Simulation summary

CdSnSiGeO7 [P1] (+1.2% strain applied along the [010] axis) was studied in GGA-PBEsol, where its volume equals 12.6 Å³/atom.
Within PBE+D3(BJ)-ATM, Au3NbSe4 [P-43m] is found to have an elastic constant C44 of 12.79 GPa.
Within GGA-PBE, CaCo2P2 [I4/mmm] (remark: doubtful: it includes the strain energy of another functional's geometry) is found to have an energy of formation of -0.85 eV/atom.
PbSe [Cmcm] was studied in r2SCAN+rVV10, where its lattice constant a equals 4.274 Å, its lattice constant b equals 11.99 Å, its lattice constant c equals 4.433 Å, its density equals 8.364 g/cm³, its mean distance to the nearest neighbour equals 2.810 Å and its shortest distance from Pb to another atom equals 2.810 Å. Experiment gives PbSe (rock salt, Fm-3m) a density of 8.3 g/cm³ (300 K).
Within GGA-PBE, α-molybdenum disilicide [I4/mmm] (pressurized to 6 GPa) is found to have a density of states within about 0.2 eV of the Fermi level of 0.084 states/eV per atom.
Within PBE0, 2H-CuInO2 [P63/mmc] is found to have a calculated band gap of 2.24 eV.
Within SevenNet-0 (machine-learned potential), Co5Pd [R32] (-2% uniaxial strain along [1-100]) is found to have a volume of 11.7 Å³/atom.
Within rev-vdW-DF2, B2 ScAl [Pm-3m] is found to have an elastic constant C44 of 88.47 GPa and a Poisson's ratio (Hill average) of 0.279.
Within r²SCAN, Sc2InAl3Cd3O12 [Cm] (remark: doubtful) is found to have a hole mass (harmonic mean over directions) of 3.611 m_e.
Within GGA-PBE, calcium sulfate [F-43m] (-1% strain applied along the [111] axis) is found to have a lowest optical phonon at the zone centre (negative if imaginary) of -41.31 cm⁻¹, a mean electronic relative permittivity of 1.835, a long-wavelength refractive index (mean over directions) of 1.355 and a birefringence (extraordinary less ordinary index) of -0.002. Measurements on unstrained CaSO4 (anhydrite, Cmcm) find an electronic permittivity of 2.5 (polycrystal, optical frequencies), a refractive index of 1.57 and a size of the birefringence of 0.044 (at 589 nm).
Fe3Co4PtPd4 [Pmm2] ((010) plane strained biaxially by -2.25%, remaining dimensions unchanged) was studied in r²SCAN, where its density of states within about 0.4 eV of the Fermi level equals 0.570 states/eV per atom, its spin polarisation near the Fermi level equals -51.07 % and its largest spin moment on one atom equals 3.218 μB.
Ba2ZnBiSb [Ima2] was studied in GLLB-SC, where its calculated band gap equals 0.72 eV.